According to LC-ωPBE-D3(BJ)/SMD//B3LYP-D4, the aqueous cleavage of the Ge-Ge bond of GeH₂(OH)-GeH₃ (a cluster model of germanium) by acid hydrolysis with H₃O⁺ (3 further explicit waters, etchant at 1 mol/L, direct path with no adduct) (remark: this method missed its lab check; probably too high, as the hydronium must stay beside the bond; ωB97M-V's barriers for Ge and SiGe are far above those from measured etch rates) has a Gibbs energy of activation at 25 °C taken as the largest increase from the reactants or any preceding minimum of 194.6 kJ/mol and a log10 of the per-bond transition state theory rate in s⁻¹ at 25 °C in 1 M etchant of -21.3.
According to ωB97M-V/SMD//B3LYP-D4, the aqueous cleavage of the Zr-O bond of ZrF3-OSi(OH)3 (a cluster model of a silicate of Zr) by H3PO4 (3 further explicit waters, etchant at 1 mol/L, a path on which the metal first binds the new group) (remark: this method missed its lab check; the metal has fewer neighbors than in many solids, so may react far more easily than its film; the metal may hold too few waters; ωB97M-V's barriers on metals are below measured ones; forms with a further bridge, which can be much lower, were left out) has a Gibbs energy of activation at 25 °C taken as the largest increase from the reactants or any preceding minimum of 26.5 kJ/mol and a log10 of the per-bond transition state theory rate in s⁻¹ at 25 °C in 1 M etchant of 8.2.
According to LC-ωPBE-D3(BJ)/SMD//B3LYP-D4, the breaking of the Si-O bond of Si(NH₂)₂(OH)-OSiH₃ by HF together with H₃PO₄ in water (silicon oxynitride cluster model) (3 further explicit waters, etchant at 1 mol/L, its parts already together, associative path) (remark: this method missed its lab check; probably overstates the barrier, as another protonated group would leave first) has an overall free-energy barrier ΔG‡ (25 °C, largest climb from the reactants or any earlier minimum, even an off-pathway one) of 70.6 kJ/mol and a log10 of the Eyring rate constant per bond (s⁻¹) at 25 °C and 1 M preassociated etchant of 0.4.
At the LC-ωPBE-D3(BJ)/SMD//B3LYP-D4 level, Ge–Si bond cleavage in GeH₂F-SiH₃ (a cluster model of SiGe) by HF₂⁻ in aqueous solution (3 further explicit waters, etchant at 1 mol/L, associative path) (remark: this method missed its lab check; rough, as its top isn't a saddle; ωB97M-V's barriers for Ge and SiGe are far above those from measured etch rates) shows a Gibbs energy of activation at 25 °C taken as the largest increase from the reactants or any preceding minimum of 168.3 kJ/mol and a log10 of the per-bond transition state theory rate in s⁻¹ at 25 °C in 1 M etchant of -16.7.
According to r2SCAN-D4/SMD//B3LYP-D4, the splitting of the silicon–nitrogen bond of Si(NH₂)₂-NH in the Si(NH₂)₂NH(SiH₂NH)₃ ring, a molecular model of silicon nitride, on reaction with HF₂⁻ in water (3 further explicit waters, etchant at 1 mol/L, an alternative to the lowest path found, associative path) (remark: this method missed its lab check; ωB97M-V's Si-N barriers are far below those from measured etch rates) has a Gibbs energy of activation at 25 °C taken as the largest increase from the reactants or any preceding minimum of 54.7 kJ/mol.
At the ωB97M-V/SMD//B3LYP-D4 level, the Ge–H bond of the SiGe model cluster Ge(SiH₃)₃–H oxidized by aqueous H₂O₂ in the presence of F⁻ (3 further explicit waters, etchant at 1 mol/L, its parts already together, one-step oxidation) (remark: this method missed its lab check; B3LYP-D4 and ωB97M-V disagree, so the saddle may be misplaced; probably too high, as this functional overestimates saddles with a long O-O bond; ωB97M-V's barriers for Ge and SiGe are far above those from measured etch rates) shows a Gibbs energy of activation at 25 °C taken as the largest increase from the reactants or any preceding minimum of 156.6 kJ/mol and a log10 of the Eyring rate constant per bond (s⁻¹) at 25 °C and 1 M preassociated etchant of -14.6.
According to ωB97M-V/C-PCM//B3LYP-D4, the Zr-O bond scission of Zr(OSiH₃)₂(OH)-OSiH₃ by water in aqueous solution, as a cluster model of Zr silicate (3 further explicit waters, in pure water, hydrolysis) (remark: this method missed its lab check; the metal has fewer neighbors than in many solids, so may react far more easily than its film; the metal may hold too few waters; ωB97M-V's barriers on metals are below measured ones; forms with a further bridge, which can be much lower, were left out) has a Gibbs energy of activation at 25 °C taken as the largest increase from the reactants or any preceding minimum of 66.3 kJ/mol and a log10 of the Eyring rate constant per bond (s⁻¹) in pure water at 25 °C of 1.2.
At the ωB97M-V/C-PCM//B3LYP-D4 level, the reaction of H₃PO₄ with Hf(OH)₂F–OHf(OH)₃ (model compound for HfO₂) that cleaves the Hf–O linkage in aqueous solution (3 further explicit waters, etchant at 1 mol/L, a path on which the metal first binds the new group) (remark: this method missed its lab check; the metal has fewer neighbors than in many solids, so may react far more easily than its film; the metal may hold too few waters; ωB97M-V's barriers on metals are below measured ones; forms with a further bridge, which can be much lower, were left out) shows a Gibbs energy of activation at 25 °C taken as the largest increase from the reactants or any preceding minimum of 72.7 kJ/mol and a log10 of the per-bond transition state theory rate in s⁻¹ at 25 °C in 1 M etchant of 0.0.
According to LC-ωPBE-D3(BJ)/SMD//B3LYP-D4, F⁻ attack on an Al(NH₂)₂(NH₃)-NHAl(NH₂)₂(NH₃) cluster representing AlN with Al–N bond rupture in aqueous medium (3 further explicit waters, etchant at 1 mol/L, a path on which the metal first binds the new group) (remark: this method missed its lab check; the metal has fewer neighbors than in many solids, so may react far more easily than its film; the metal may hold too few waters; ωB97M-V's barriers on metals are below measured ones; forms with a further bridge, which can be much lower, were left out) has a Gibbs energy of activation at 25 °C taken as the largest increase from the reactants or any preceding minimum of 62.9 kJ/mol and a log10 of the per-bond transition state theory rate in s⁻¹ at 25 °C in 1 M etchant of 1.8.
At the r2SCAN-D4/SMD//B3LYP-D4 level, F⁻ attack on a MoO₂(OH)-OMoO₂OH cluster representing MoO₃ with Mo–O bond rupture in aqueous medium (2 further explicit waters, etchant at 1 mol/L, a path on which the metal first binds the new group) (remark: this method missed its lab check; the metal has fewer neighbors than in many solids, so may react far more easily than its film; the metal may hold too few waters; ωB97M-V's barriers on metals are below measured ones; forms with a further bridge, which can be much lower, were left out) shows a Gibbs energy of activation at 25 °C taken as the largest increase from the reactants or any preceding minimum of 30.5 kJ/mol and a log10 of the per-bond transition state theory rate in s⁻¹ at 25 °C in 1 M etchant of 7.5.
According to LC-ωPBE-D3(BJ)/SMD//B3LYP-D4, the aqueous cleavage of the Ge-Si bond of GeH(OH)2-SiH3 (a cluster model of SiGe) by HF2⁻ with NH4⁺ (3 further explicit waters, etchant at 1 mol/L, its parts already together, an alternative to the lowest path found, associative path) (remark: this method missed its lab check; rough, as a constrained structure stands in for a saddle; ωB97M-V's barriers for Ge and SiGe are far above those from measured etch rates) has a Gibbs energy of activation at 25 °C taken as the largest increase from the reactants or any preceding minimum of 169.8 kJ/mol.
At the ωB97M-V/SMD//B3LYP-D4 level, the reaction of HF with SiF₃–OSiH₃ (model compound for SiO₂) that cleaves the Si–O linkage in aqueous solution (no further explicit waters, etchant at 1 mol/L, associative path) (remark: this method missed its lab check) shows a Gibbs energy of activation at 25 °C taken as the largest increase from the reactants or any preceding minimum of 102.0 kJ/mol, a log10 of the per-bond transition state theory rate in s⁻¹ at 25 °C in 1 M etchant of -5.1 and a base-10 logarithm of the second-order rate constant per bond in L/(mol·s) from the Eyring equation at 25 °C and infinite dilution of -5.1.
According to LC-ωPBE-D3(BJ)/SMD//B3LYP-D4, aqueous-phase oxidative attack of H₂O₂ on the Ge–Ge bond of a GeH(GeH₃)(OH)-GeH₃ cluster representing germanium (3 further explicit waters, etchant at 1 mol/L, an alternative to the lowest path found, one-step oxidation) (remark: this method missed its lab check; ωB97M-V's barriers for Ge and SiGe are far above those from measured etch rates) has a Gibbs energy of activation at 25 °C taken as the largest increase from the reactants or any preceding minimum of 172.2 kJ/mol.
At the PBE0-D3(BJ)/SMD//B3LYP-D4 level, the cleavage of the Si-N bond in SiH(OH)₂-NHSiH₃ (Si3N4 cluster model) by aqueous HF in the presence of HCl (3 further explicit waters, etchant at 1 mol/L, its parts already together, associative path) (remark: this method missed its lab check; ωB97M-V's Si-N barriers are far below those from measured etch rates) shows a Gibbs energy of activation at 25 °C taken as the largest increase from the reactants or any preceding minimum of 26.7 kJ/mol and a log10 of the Eyring rate constant per bond (s⁻¹) at 25 °C and 1 M preassociated etchant of 8.1.
According to ωB97M-V/C-PCM//B3LYP-D4, the aqueous cleavage of the Ge-Ge bond of Ge(GeH3)(OH)2-GeH3 (a cluster model of germanium) by HF (2 further explicit waters, etchant at 1 mol/L, direct path with no adduct) (remark: this method missed its lab check; ωB97M-V's barriers for Ge and SiGe are far above those from measured etch rates) has a Gibbs energy of activation at 25 °C taken as the largest increase from the reactants or any preceding minimum of 149.8 kJ/mol and a log10 of the per-bond transition state theory rate in s⁻¹ at 25 °C in 1 M etchant of -13.4.
At the LC-ωPBE-D3(BJ)/SMD//B3LYP-D4 level, the acid-hydrolytic rupture of the Si–N linkage of SiF₃-N(SiH₃)₂ (a molecular model of silicon nitride) by H₃O⁺ in aqueous media (4 further explicit waters, etchant at 1 mol/L, associative path) (remark: this method missed its lab check; probably too high, as the hydronium must stay beside the bond; ωB97M-V's Si-N barriers are far below those from measured etch rates) shows a Gibbs energy of activation at 25 °C taken as the largest increase from the reactants or any preceding minimum of 47.4 kJ/mol and a log10 of the per-bond transition state theory rate in s⁻¹ at 25 °C in 1 M etchant of 4.5.
At the PBE0-D3(BJ)/SMD//B3LYP-D4 level, the Si(NH₂)₃-NH₂ + HF reaction in water (Si–N bond breaking, silicon nitride cluster model) (1 further explicit water, etchant at 1 mol/L, an alternative to the lowest path found, associative path) (remark: this method missed its lab check; ωB97M-V's Si-N barriers are far below those from measured etch rates) shows a Gibbs energy of activation at 25 °C taken as the largest increase from the reactants or any preceding minimum of 25.1 kJ/mol.
At the ωB97M-V/SMD//B3LYP-D4 level, the aqueous cleavage of the Si-N bond of Si(NH2)2-NH in the ring Si(NH2)2NH(SiH2NH) (a cluster model of silicon nitride) by water (helped by H3PO4) (3 further explicit waters, etchant at 1 mol/L, associative path) (remark: this method missed its lab check; ωB97M-V's Si-N barriers are far below those from measured etch rates) shows a Gibbs energy of activation at 25 °C taken as the largest increase from the reactants or any preceding minimum of 9.2 kJ/mol and a log10 of the per-bond transition state theory rate in s⁻¹ at 25 °C in 1 M etchant of 11.2.
At the ωB97M-V/SMD//B3LYP-D4 level, the aqueous cleavage of the Si-O bond of SiF3-OSiH3 (a cluster model of SiO2) by water (4 further explicit waters, in pure water, associative path) (remark: this method missed its lab check) shows a Gibbs energy of activation at 25 °C taken as the largest increase from the reactants or any preceding minimum of 32.4 kJ/mol and a log10 of the Eyring rate constant per bond (s⁻¹) in pure water at 25 °C of 7.1.
At the ωB97M-V/SMD//B3LYP-D4 level, Si-F cleavage by OH⁻(aq) in Si(OH)₃-F (6 further explicit waters, etchant at 1 mol/L, an alternative to the lowest path found, associative path) (remark: this method missed its lab check) shows a Gibbs energy of activation at 25 °C taken as the largest increase from the reactants or any preceding minimum of 61.4 kJ/mol.
At the ωB97M-V/C-PCM//B3LYP-D4 level, the splitting of the silicon–nitrogen bond of SiF₂-NH in the SiF₂NH(SiH₂NH) ring, a molecular model of silicon nitride, on reaction with OH⁻ in water (3 further explicit waters, etchant at 1 mol/L, an alternative to the lowest path found, associative path) (remark: this method missed its lab check; ωB97M-V's Si-N barriers are far below those from measured etch rates) shows a Gibbs energy of activation at 25 °C taken as the largest increase from the reactants or any preceding minimum of 37.9 kJ/mol.
According to ωB97M-V/C-PCM//B3LYP-D4, the aqueous cleavage of the Si-N bond of SiCl(OH)2-NHSiH3 (a cluster model of nitride with leftover Cl) by F⁻ with NH4⁺ (3 further explicit waters, etchant at 1 mol/L, its parts already together, associative path) (remark: this method missed its lab check; ωB97M-V's Si-N barriers are far below those from measured etch rates) has a Gibbs energy of activation at 25 °C taken as the largest increase from the reactants or any preceding minimum of 65.3 kJ/mol and a log10 of the Eyring rate constant per bond (s⁻¹) at 25 °C and 1 M preassociated etchant of 1.3.
At the r2SCAN-D4/SMD//B3LYP-D4 level, F⁻ attack on a VO(OH)₂-OVO(OH)₂ cluster representing V₂O₅ with V–O bond rupture in aqueous medium (3 further explicit waters, etchant at 1 mol/L, a path on which the metal first binds the new group) (remark: this method missed its lab check; the vibrations don't confirm a saddle; the metal has fewer neighbors than in many solids, so may react far more easily than its film; the metal may hold too few waters; ωB97M-V's barriers on metals are below measured ones; forms with a further bridge, which can be much lower, were left out) shows a Gibbs energy of activation at 25 °C taken as the largest increase from the reactants or any preceding minimum of 53.6 kJ/mol and a log10 of the per-bond transition state theory rate in s⁻¹ at 25 °C in 1 M etchant of 3.4.
At the r2SCAN-D4/SMD//B3LYP-D4 level, the aqueous cleavage of the Si-Ge bond of SiH3-GeH3 (a cluster model of SiGe) by NH2O⁻ (3 further explicit waters, etchant at 1 mol/L, associative path) (remark: this method missed its lab check; ωB97M-V's barriers for Ge and SiGe are far above those from measured etch rates) shows a Gibbs energy of activation at 25 °C taken as the largest increase from the reactants or any preceding minimum of 42.1 kJ/mol and a log10 of the per-bond transition state theory rate in s⁻¹ at 25 °C in 1 M etchant of 5.4.